Calculated properties

compound, case, method, remark, result
SiH3Cl on clean Mo(110), "undissociated, 0.89 molecules/nm²", r2SCAN+rVV10, "at best metastable, as a reacted form is lower in r2SCAN+rVV10", net Bader charge on the adsorbate -0.77 e; work function change on adsorption 0.14 eV
SiHOC(CH3)(CHC(CH3)(O)) adsorbed on Ir(211), -, rev-vdW-DF2, -, net Bader charge on the adsorbate 0.58 e; work function change on adsorption (one adsorbate per 1.09 nm²) -0.98 eV; highest harmonic wavenumber of the adsorbate 3061 cm-1
"(1,5-cyclooctadiene)(ethylcyclopentadienyl)iridium adsorbed on α-cristobalite SiO2(101) with 4.9 single silanols per nm²", "undissociated, 0.61 molecules/nm²", r2SCAN+rVV10, -, net Bader charge on the adsorbate 0.08 e; vacuum level shift on adsorption -0.55 eV
MoOCl4 adsorbed on the clean C54 TiSi2(001) surface, "undissociated, 0.64 molecules/nm²", r2SCAN+rVV10, "partly dissociated, with a bond stretched by over 18%; the thin slab distorts; the surface is metastable, as it has a lower form; at best metastable, as a reacted form is lower in r2SCAN+rVV10", net Bader charge on the adsorbate -2.09 e; work function change on adsorption 1.41 eV; magnitude of the adsorbate's Hirshfeld spin moment 1.02 μB
"SiMe3(NMe2) adsorbed on Si0.5Ge0.5(100)-(2×1), with one Cl on each dimer atom", "undissociated, 0.82 molecules/nm²", r2SCAN+rVV10, one random arrangement of the alloy, net Bader charge on the adsorbate 0.05 e; vacuum level shift on adsorption -0.23 eV
"Zr(NMe2)4 adsorbed on hydroxylated monoclinic HfO2(-111), with 2.3 terminal OH, 2.3 bridging OH and 2.3 H2O per nm²", "coverage 0.76 per nm², intact", r2SCAN+rVV10, "at best metastable, as a reacted form is lower in r2SCAN+rVV10", net Bader charge on the adsorbate 0.16 e; vacuum level shift on adsorption -0.26 eV
atomic C adsorbed on Rh(211), -, rev-vdW-DF2, -, net Bader charge on the adsorbate -0.52 e; work function change on adsorption (one adsorbate per 1.07 nm²) 0.03 eV; highest harmonic wavenumber of the adsorbate 554 cm-1
"SiH2(NEt2)2 adsorbed on fluorinated α-Al2O3(0001), with 15.3 bridging F per nm²", "undissociated, 0.73 molecules/nm²", r2SCAN+rVV10, -, net Bader charge on the adsorbate 0.04 e; vacuum level shift on adsorption -0.10 eV
SiClF on the Si/Ti-terminated (0001) surface of Ti5Si3, -, rev-vdW-DF2, the program warned about an electronic state, net Bader charge on the adsorbate -0.99 e; work function change on adsorption (one adsorbate per 1.44 nm²) 0.19 eV; highest harmonic wavenumber of the adsorbate 561 cm-1
Co(iPr-amd) adsorbed on Co/Si-terminated CoSi(100), "iPr-amd: N,N'-diisopropylacetamidinate", rev-vdW-DF2, -, net Bader charge on the adsorbate -0.81 e; work function change on adsorption (one adsorbate per 1.56 nm²) -1.15 eV; highest harmonic wavenumber of the adsorbate 3111 cm-1
CH3CHCHC adsorbed on the Ru (10-15) facet, -, rev-vdW-DF2, -, net Bader charge on the adsorbate -0.65 e; work function change on adsorption (one adsorbate per 1.35 nm²) -0.30 eV; highest harmonic wavenumber of the adsorbate 3019 cm-1
NH adsorbate on an ε-TaN(10-11) slab with N termination, -, rev-vdW-DF2, -, net Bader charge on the adsorbate -1.07 e; work function change on adsorption (one adsorbate per 1.12 nm²) -0.18 eV; highest harmonic wavenumber of the adsorbate 3360 cm-1
"MoF6-adsorbed hydroxylated bixbyite Y2O3 (111) surface, 3.1 bridging OH groups/nm²", "undissociated, 0.52 molecules/nm²", r2SCAN+rVV10, a bond of the surface opens, net Bader charge on the adsorbate -0.95 e; vacuum level shift on adsorption 1.00 eV
Al(CH3)Cl on the Al/Ni-terminated (110) surface of NiAl, -, rev-vdW-DF2, -, net Bader charge on the adsorbate 0.32 e; work function change on adsorption (one adsorbate per 0.94 nm²) -0.05 eV; highest harmonic wavenumber of the adsorbate 3011 cm-1
hexafluorobutadiene adsorbed on β-Si3N4(0001) with 6.0 F and 6.0 NH per nm², "undissociated, 0.67 molecules/nm²", r2SCAN+rVV10, -, net Bader charge on the adsorbate 0.00 e; vacuum level shift on adsorption -0.14 eV
cyclic surface species [C(CH2CH3)CH2CH2CH2CH2] on the Al termination of RuAl(100), -, rev-vdW-DF2, -, net Bader charge on the adsorbate -0.86 e; work function change on adsorption (one adsorbate per 1.07 nm²) 0.06 eV; highest harmonic wavenumber of the adsorbate 2999 cm-1